{"formula": "HfTiGe2Si2 (100) surface", "sg": "No. 5", "case": "8.8-Å-thick slab", "xc": "PBE", "density of states within about 0.2 eV of the Fermi energy [states/eV per atom]": 0.505}
{"formula": "CoPt", "case": "slab model of the (110) surface, approx. thickness 11 Å, Al instead of the outermost Pt", "xc": "WC", "density of states within about 0.2 eV of the Fermi energy [states/eV per atom]": 1.308, "maximum local spin moment [Bohr magnetons]": 1.736}
{"formula": "MoReS2Te2 (110) surface", "sg": "No. 44", "case": "15.3-Å-thick slab", "xc": "rev-vdW-DF2", "density of states within about 0.2 eV of the Fermi energy [states/eV per atom]": 0.320}
{"formula": "PtAu", "sg": "No. 166", "xc": "PBEsol", "density of states within about 0.2 eV of the Fermi energy [states/eV per atom]": 0.578, "Fermi velocity averaged over the Fermi surface [10⁵ m/s]": 6.578}
{"formula": "HfTi3N2", "sg": "No. 38", "xc": "PBEsol", "density of states within about 0.2 eV of the Fermi energy [states/eV per atom]": 0.475}
{"formula": "Ni2GeSi (010) surface", "sg": "No. 11", "case": "10.1-Å-thick slab", "xc": "LDA", "density of states within about 0.2 eV of the Fermi energy [states/eV per atom]": 0.365}
{"formula": "MnFe3 (11-20) surface", "sg": "No. 187", "case": "6.1-Å-thick slab", "xc": "PW91", "remark": "doubtful", "density of states within about 0.2 eV of the Fermi energy [states/eV per atom]": 2.040}
{"formula": "MnNiTe2 (10-10) surface", "sg": "No. 164", "case": "13.9-Å-thick slab", "xc": "PBEsol", "density of states within about 0.2 eV of the Fermi energy [states/eV per atom]": 0.541, "DOS spin polarization near E_F [%]": 9.87, "maximum local spin moment [Bohr magnetons]": 3.521}
{"formula": "Hf2NiCu (010) surface", "sg": "No. 38", "case": "9.7-Å-thick slab", "xc": "PBEsol", "density of states within about 0.2 eV of the Fermi energy [states/eV per atom]": 0.970}
{"formula": "Ni2AuInBi", "sg": "No. 156", "xc": "LDA", "density of states within about 0.2 eV of the Fermi energy [states/eV per atom]": 0.382}
{"formula": "YNiC2 (010) surface", "sg": "No. 38", "case": "9.0-Å-thick slab", "xc": "LDA", "density of states within about 0.2 eV of the Fermi energy [states/eV per atom]": 0.418}
{"formula": "CaF2-type NiSi2 (110) surface", "case": "3.8-Å-thick slab", "xc": "LDA", "remark": "doubtful", "density of states within about 0.2 eV of the Fermi energy [states/eV per atom]": 0.307}